Calculated properties

amorphous InGaZnO4 (cooled at 270 K/ps), O atom (bonded to 1 In and 2 Ga; 2.48 Å from the defect) at interstitial H (charge -1; as a hydroxyl; nearest metals Ga at 2.5 Å, Ga at 2.6 Å, Zn at 2.6 Å, Ga at 2.8 Å and Zn at 2.9 Å)
functional: r2SCAN
remark: such values missed their lab check; a learned potential made the glass; it may ionize in a larger cell; metals trap two of the electrons, and in HSE06 such forms are almost never as stable as charge +1
¹⁷O QCC (C_Q): 4.97 MHz
EFG asymmetry parameter η: 0.36